TASK predicts that CdAl4Sb4Se (R3m, rhombohedral) (uniaxial strain ∥ [11-20]: +2.4%, transverse dimensions constant) has a conduction-band effective mass of 0.20 m0.
r2SCAN+D3(BJ)-ATM gives C26H16O2 (P21/c, monoclinic) ((010)-plane biaxial strain: +3%, cell clamped out of plane) a conduction-band effective mass of 2.07 m0.
DFT-LDA gives C6H3Cl3 (C2/c, monoclinic) (external pressure of 3 GPa) a conduction-band effective mass of 2.52 m0.
AM05 gives Li2PbGeSe4 (I-42m, tetragonal) (remark: doubtful) a conduction-band effective mass of 0.33 m0.
vdW-DF2 gives ordered Na0.5Li0.5GeCl3 (R3, rhombohedral) a conduction-band effective mass of 0.99 m0.
r2SCAN+D3(BJ) predicts that ZrMo2S8 (P-3m1, trigonal) has a conduction-band effective mass of 0.71 m0.
DFT (PBEsol) predicts that Ag2GeS3 (Cc, monoclinic) (remark: doubtful: the gap is so narrow that the bands may be inverted) has a conduction-band effective mass of 0.08 m0.
DFT (PBEsol) gives ordered K2Na0.25Li0.75As (Imm2, orthorhombic) a conduction-band effective mass of 0.12 m0.
DFT (PBEsol) predicts that Cu4Al2InBS8 (C2, monoclinic) ((001)-plane biaxial strain: +1%, cell clamped out of plane) has a conduction-band effective mass of 0.19 m0.
r2SCAN meta-GGA gives C6H14S5 (C2, monoclinic) (external pressure of 3 GPa) a conduction-band effective mass of 1.04 m0.
HSE06 hybrid DFT gives ordered FeI2.5Br0.5 (Cm, monoclinic) (remark: doubtful) a conduction-band effective mass of 1.42 m0.
MGGAC gives ordered Mg0.6Cd0.4S0.4Te0.6 (Cm, monoclinic) a conduction-band effective mass of 0.26 m0.